Q: What does r2SCAN+U give for a (010)-oriented Ba2FeO4 surface [P2_1/c] (top layer BaO, then BaO, from the bulk band edges)?
A: The VBM depth below vacuum is 3.8 eV.

Q: What does DFT-HSE06 give for a (001)-oriented Ag6BiF12 surface [P-1] (top layer Ag, then F and AgF, from the bulk band edges)?
A: The VBM depth below vacuum is 7.2 eV.

Q: What does DFT-HSE06 give for a (110)-oriented N2O3Ti3 surface [Cmcm] (top layer 2 N, then O, from the bulk band edges)?
A: The VBM depth below vacuum is 6.7 eV.

Task: estimate the DFT-r2SCAN result for a (310)-oriented skutterudite IrP3 surface (top layer P, then 2 P, 2 P (out of 3 P) and 2 Ir, from the bulk band edges).
Answer: VBM depth below vacuum 4.5 eV

Q: What does DFT-HSE06 give for a (100)-oriented C12H12BN8Tl surface [P-1] (top layer Tl, then H, from the bulk band edges)?
A: The VBM depth below vacuum is 5.7 eV.

Q: What does DFT-r2SCAN give for a (11-1)-oriented AgGaSSe surface [Cc] (top layer Se, then Ga, from the bulk band edges)?
A: The VBM depth below vacuum is 5.8 eV.

Q: What does DFT-r2SCAN give for a (100)-oriented CuF4K2 surface [Cmce] (top layer F, then K, from the bulk band edges)?
A: The VBM depth below vacuum is 4.2 eV.

Q: What does DFT-r2SCAN give for the (010) surface of BaGa2O3S [Imm2] (ending in 2 O over 2 Ga, from the bulk band edges)?
A: The VBM depth below vacuum is 7.1 eV.

Task: estimate the DFT-r2SCAN result for the (101) surface of Ti2Mn2CoIrSi2 [P-4m2] (ending in 2 Mn over 2 Si, from the bulk band edges).
Answer: VBM depth below vacuum 3.5 eV

Q: What does DFT-r2SCAN give for a (110)-oriented rocksalt BaO surface [Fm-3m] (top layer half a plane of BaO, then BaO, from the bulk band edges)?
A: The VBM depth below vacuum is 3.2 eV.
In experiments on BaO (Fm-3m), the ionisation energy is 5 eV (photoemission threshold).

Task: estimate the DFT-HSE06 result for a (01-1)-oriented In2O5P surface [P-1] (top layer O, then O, from the bulk band edges).
Answer: VBM depth below vacuum 7.2 eV

Task: estimate the DFT-HSE06 result for the (01-12) surface of TlLuSe2 [R-3m] (ending in Se over TlLu, from the bulk band edges).
Answer: VBM depth below vacuum 5.3 eV

Q: What does DFT-HSE06 give for the (010) surface of HfZrO4 [P21/c] (ending in 2 O over HfZr, from the bulk band edges)?
A: The VBM depth below vacuum is 8.6 eV.

Q: What does DFT-r2SCAN give for a (011)-oriented AlK2LiP2 surface [Ibam] (top layer P, then K, from the bulk band edges)?
A: The VBM depth below vacuum is 3.9 eV.

Q: What does r2SCAN+rVV10 give for a (001)-oriented AuCsTe surface [Pmma] (top layer CsTe, then 2 Au, from the bulk band edges)?
A: The VBM depth below vacuum is 3.7 eV.

Task: estimate the DFT-r2SCAN result for a (110)-oriented Mg2MoN4Zn surface [I-42m] (top layer half a plane of Mg, then N, from the bulk band edges).
Answer: VBM depth below vacuum 5.7 eV

Task: estimate the DFT-HSE06 result for the (01-12) surface of LaInPO [R-3m] (ending in In over P, from the bulk band edges).
Answer: VBM depth below vacuum 4.4 eV

Task: estimate the DFT-HSE06 result for the (100) surface of BaV(PO4)2 [C2/m] (ending in O over O, from the bulk band edges).
Answer: VBM depth below vacuum 8.8 eV

Task: estimate the DFT-r2SCAN result for a (110)-oriented Bi2O5Ti surface [Cmc2_1] (top layer Bi, then O, from the bulk band edges).
Answer: VBM depth below vacuum 5.8 eV

Task: estimate the DFT-HSE06 result for a (10-1)-oriented O9P3W surface [Cc] (top layer P, then O, from the bulk band edges).
Answer: VBM depth below vacuum 5.1 eV

Task: estimate the DFT-r2SCAN result for a (001)-oriented monoclinic Ca2Nb2O7 surface (top layer CaO, then O, from the bulk band edges).
Answer: VBM depth below vacuum 6.5 eV

Task: estimate the DFT-HSE06 result for a (110)-oriented F9In2Nb3 surface [C2/m] (top layer InF, then F, from the bulk band edges).
Answer: VBM depth below vacuum 4.6 eV

Task: estimate the DFT-r2SCAN result for a (10-1)-oriented BNa3S3 surface [C2/c] (top layer Na, then S, from the bulk band edges).
Answer: VBM depth below vacuum 4.9 eV

Q: What does DFT-HSE06 give for a (11-20)-oriented rhombohedral BaO3Ti surface (top layer half a plane of O, then BaTiO, from the bulk band edges)?
A: The VBM depth below vacuum is 6.9 eV.